DFT results

- Cs4Cu6O5 (P-62c): r²SCAN+U mass density 5.11 g/cm^3, energy relative to the most stable decomposition products 34 meV per atom
- corundum-type cobalt(III) oxide: HSE06 theoretical energy gap 3.68 eV; vs observed: Co2O3 (phase not stated): band gap = 1.8 eV (approximate value)
- FeSeS (P213), (211) slab, non-spin-polarized: r²SCAN+rVV10 (remark: may be polar) γ_surf 1.52 J m-2
- Zn2Sc3SbS8 (R-3m), start: HSE06, carriers: holes: G0W0 from HSE06, with spin-orbit coupling where it matters, averaged at 300 K, over all directions avg. m_h* at the G0W0 level 0.70 m₀
- SiBAs (Imm2): r2SCAN bulk modulus B_0 119 GPa
- CuMg5O6 (C2/m): r²SCAN+U mass density 4.16 g/cm^3, energy relative to the most stable decomposition products 24 meV per atom
- ZnMnO2 (Pmn21): r2SCAN site magnetic moment (max.) 3.90 μB, J_s 0.00 T, ferromagnetic stabilization energy relative to the lowest competing magnetic order -129 meV per magnetic atom
- copper aluminum oxide (P63/mmc), temperature: 300, grain: 20: Boltzmann equation in PET-MAD, on a structure that the potential relaxed and DFT didn't average lattice thermal conductivity at 300 K for a grain size of 20 nm (BTE, machine-learning potential) 15.64 W/m·K